1. MgRu2Sb (space group No. 225), compare: mixture: BEEF-vdW E_f (BEEF-vdW) -0.186 eV/atom, BEEF-vdW ensemble spread in E_form 0.105 eV/atom, spread in the energy relative to the mixture of competing phases 72 meV per atom, share of ensemble functionals that energetically favor it over the mixture of competing phases 38 %
2. CaSb2O4 (space group I4/mmm), compare: mixture: BEEF-vdW (remark: relaxed again to a volume 10% larger than its try's) E_f (BEEF-vdW) -1.832 eV/atom, BEEF-vdW ensemble spread in E_form 0.220 eV/atom, spread in the energy relative to the mixture of competing phases 42 meV per atom, share of ensemble functionals that energetically favor it over the mixture of competing phases 48 %
3. Li2BaCdAs2 (space group No. 156), compare: mixture: BEEF-vdW E_f (BEEF-vdW) -0.783 eV/atom, BEEF-vdW ensemble spread in E_form 0.124 eV/atom, spread in the energy relative to the mixture of competing phases 15 meV per atom, share of ensemble functionals that energetically favor it over the mixture of competing phases 60 %
4. Ni3SnC (space group Pm-3m), compare: mixture: BEEF-vdW E_f (BEEF-vdW) 0.074 eV/atom, BEEF-vdW ensemble spread in E_form 0.115 eV/atom, BEEF-vdW energy relative to the mixture of competing phases 189 meV per atom, spread in the energy relative to the mixture of competing phases 68 meV per atom, share of ensemble functionals that energetically favor it over the mixture of competing phases 0.0 %
5. Be10Al2C5N2 (space group No. 160), compare: mixture: BEEF-vdW E_f (BEEF-vdW) -0.417 eV/atom, BEEF-vdW ensemble spread in E_form 0.214 eV/atom, spread in the energy relative to the mixture of competing phases 9 meV per atom, share of ensemble functionals that energetically favor it over the mixture of competing phases 0.0 %
6. TiCoH4 (space group No. 129), compare: mixture: BEEF-vdW E_f (BEEF-vdW) -0.063 eV/atom, BEEF-vdW ensemble spread in E_form 0.082 eV/atom, spread in the energy relative to the mixture of competing phases 38 meV per atom, share of ensemble functionals that energetically favor it over the mixture of competing phases 0.0 %
7. CsK2P (space group No. 225), compare: mixture: BEEF-vdW E_f (BEEF-vdW) -0.178 eV/atom, BEEF-vdW ensemble spread in E_form 0.167 eV/atom, spread in the energy relative to the mixture of competing phases 14 meV per atom, share of ensemble functionals that energetically favor it over the mixture of competing phases 0.0 %
8. Fe2Se3S (space group Pm), compare: mixture: BEEF-vdW E_f (BEEF-vdW) -0.282 eV/atom, BEEF-vdW ensemble spread in E_form 0.118 eV/atom, spread in the energy relative to the mixture of competing phases 3 meV per atom, share of ensemble functionals that energetically favor it over the mixture of competing phases 0.0 %
9. LiMgBeH5 (space group No. 2), compare: mixture: BEEF-vdW E_f (BEEF-vdW) -0.218 eV/atom, BEEF-vdW ensemble spread in E_form 0.160 eV/atom, spread in the energy relative to the mixture of competing phases 4 meV per atom, share of ensemble functionals that energetically favor it over the mixture of competing phases 16 %
10. Dy2RhAg (space group No. 225), compare: mixture: BEEF-vdW E_f (BEEF-vdW) -0.589 eV/atom, BEEF-vdW ensemble spread in E_form 0.110 eV/atom, spread in the energy relative to the mixture of competing phases 8 meV per atom, share of ensemble functionals that energetically favor it over the mixture of competing phases 0.0 %
11. Li2SiTeO6 (space group No. 146), compare: mixture: BEEF-vdW E_f (BEEF-vdW) -1.871 eV/atom, BEEF-vdW ensemble spread in E_form 0.176 eV/atom, spread in the energy relative to the mixture of competing phases 27 meV per atom, share of ensemble functionals that energetically favor it over the mixture of competing phases 1 %
12. lithium metaaluminate (space group No. 122), compare: structure: BEEF-vdW E_f (BEEF-vdW) -2.768 eV/atom, BEEF-vdW ensemble spread in E_form 0.331 eV/atom, ensemble standard deviation of the energy relative to the lower-energy structure reported in its trial 40 meV per atom, ensemble probability of a negative energy relative to the trial's reported lower-energy structure 68 % [measured: LiAlO2 (γ, P41212): formation enthalpy = -1188.7 kJ/mol (298.15 K, solution calorimetry)]
13. LaAl2Ge2 (space group No. 164), compare: elements: BEEF-vdW E_f (BEEF-vdW) -0.441 eV/atom, BEEF-vdW ensemble spread in E_form 0.134 eV/atom
14. LiScZr2O6 (space group No. 31), compare: mixture: BEEF-vdW E_f (BEEF-vdW) -3.268 eV/atom, BEEF-vdW ensemble spread in E_form 0.297 eV/atom, spread in the energy relative to the mixture of competing phases 24 meV per atom, share of ensemble functionals that energetically favor it over the mixture of competing phases 32 %
15. ZrTa3N2 (space group No. 7), compare: mixture: BEEF-vdW E_f (BEEF-vdW) -0.926 eV/atom, BEEF-vdW ensemble spread in E_form 0.140 eV/atom, spread in the energy relative to the mixture of competing phases 23 meV per atom, share of ensemble functionals that energetically favor it over the mixture of competing phases 2 %
16. ThOs3B2 (space group No. 191), compare: mixture: BEEF-vdW E_f (BEEF-vdW) -0.371 eV/atom, BEEF-vdW ensemble spread in E_form 0.029 eV/atom, spread in the energy relative to the mixture of competing phases 86 meV per atom, share of ensemble functionals that energetically favor it over the mixture of competing phases 31 %
17. Ba2Nb3O9 (space group No. 123), compare: mixture: BEEF-vdW E_f (BEEF-vdW) -2.850 eV/atom, BEEF-vdW ensemble spread in E_form 0.286 eV/atom, spread in the energy relative to the mixture of competing phases 9 meV per atom, share of ensemble functionals that energetically favor it over the mixture of competing phases 0.0 %
18. SrCdO2 (space group Cmmm), compare: structure: BEEF-vdW E_f (BEEF-vdW) -1.944 eV/atom, BEEF-vdW ensemble spread in E_form 0.288 eV/atom, ensemble standard deviation of the energy relative to the lower-energy structure reported in its trial 15 meV per atom, ensemble probability of a negative energy relative to the trial's reported lower-energy structure 20 %
19. double perovskite LiBa2ReO6 (space group No. 225), compare: elements: BEEF-vdW E_f (BEEF-vdW) -2.424 eV/atom, BEEF-vdW ensemble spread in E_form 0.261 eV/atom
20. Sr2(BN2)(N3) (space group No. 166), compare: mixture: BEEF-vdW E_f (BEEF-vdW) -0.724 eV/atom, BEEF-vdW ensemble spread in E_form 0.167 eV/atom, spread in the energy relative to the mixture of competing phases 76 meV per atom, share of ensemble functionals that energetically favor it over the mixture of competing phases 70 %
21. LAH (space group No. 14), compare: mixture: BEEF-vdW E_f (BEEF-vdW) -0.164 eV/atom, BEEF-vdW ensemble spread in E_form 0.160 eV/atom, BEEF-vdW energy relative to the mixture of competing phases -6 meV per atom, spread in the energy relative to the mixture of competing phases 4 meV per atom, share of ensemble functionals that energetically favor it over the mixture of competing phases 92 % [measured: LiAlH4 (monoclinic, P21/c): formation enthalpy = -117 kJ/mol (298.15 K)]
22. BePdF6 (space group No. 5), compare: mixture: BEEF-vdW E_f (BEEF-vdW) -1.985 eV/atom, BEEF-vdW ensemble spread in E_form 0.194 eV/atom, spread in the energy relative to the mixture of competing phases 12 meV per atom, share of ensemble functionals that energetically favor it over the mixture of competing phases 0.0 %
23. half-Heusler YNiSb, compare: mixture: BEEF-vdW E_f (BEEF-vdW) -0.879 eV/atom, BEEF-vdW ensemble spread in E_form 0.135 eV/atom, spread in the energy relative to the mixture of competing phases 72 meV per atom, share of ensemble functionals that energetically favor it over the mixture of competing phases 96 %
24. Li2Ca5B2N6 (space group No. 10), compare: mixture: BEEF-vdW E_f (BEEF-vdW) -0.973 eV/atom, BEEF-vdW ensemble spread in E_form 0.260 eV/atom, spread in the energy relative to the mixture of competing phases 5 meV per atom, share of ensemble functionals that energetically favor it over the mixture of competing phases 0.0 %
25. PdGeF8 (space group No. 5), compare: mixture: BEEF-vdW E_f (BEEF-vdW) -1.774 eV/atom, BEEF-vdW ensemble spread in E_form 0.185 eV/atom, spread in the energy relative to the mixture of competing phases 38 meV per atom, share of ensemble functionals that energetically favor it over the mixture of competing phases 3 %
26. K3OCl (space group Pm-3m), compare: mixture: BEEF-vdW E_f (BEEF-vdW) -1.485 eV/atom, BEEF-vdW ensemble spread in E_form 0.212 eV/atom, spread in the energy relative to the mixture of competing phases 26 meV per atom, share of ensemble functionals that energetically favor it over the mixture of competing phases 25 %
27. K2CuAlP2 (space group No. 84), compare: mixture: BEEF-vdW E_f (BEEF-vdW) -0.497 eV/atom, BEEF-vdW ensemble spread in E_form 0.133 eV/atom, spread in the energy relative to the mixture of competing phases 8 meV per atom, share of ensemble functionals that energetically favor it over the mixture of competing phases 0.0 %
28. TlAgF6 (space group No. 2), compare: mixture: BEEF-vdW (remark: relaxed again to a volume 13% larger than its try's) E_f (BEEF-vdW) -1.470 eV/atom, BEEF-vdW ensemble spread in E_form 0.185 eV/atom, spread in the energy relative to the mixture of competing phases 59 meV per atom, share of ensemble functionals that energetically favor it over the mixture of competing phases 57 %
29. La3Au4Si4 (space group No. 71), compare: elements: BEEF-vdW E_f (BEEF-vdW) -0.711 eV/atom, BEEF-vdW ensemble spread in E_form 0.137 eV/atom
30. D022 niobium trialuminide (space group No. 139), compare: elements: BEEF-vdW E_f (BEEF-vdW) -0.436 eV/atom, BEEF-vdW ensemble spread in E_form 0.026 eV/atom
31. Be2SiON2 (space group I-4m2), compare: mixture: BEEF-vdW E_f (BEEF-vdW) -1.667 eV/atom, BEEF-vdW ensemble spread in E_form 0.240 eV/atom, spread in the energy relative to the mixture of competing phases 3 meV per atom, share of ensemble functionals that energetically favor it over the mixture of competing phases 0.0 %